First-principles data

At the DFT-r2SCAN level, the 24 Zn atoms in InGaZnO4 (amorphous, low density, 5.24 g/cm³) (no defects, quench #5) (remark: such values missed their lab check; a learned potential made the glass) shows a mean size of the quadrupole coupling C_Q of ⁶⁷Zn (over all) of 23.0 MHz, a mean size of the quadrupole coupling C_Q of ⁶⁷Zn (over the 18 bonded to 4 O) of 20.9 MHz and a mean size of the quadrupole coupling C_Q of ⁶⁷Zn (over the 4 bonded to 5 O) of 16.9 MHz.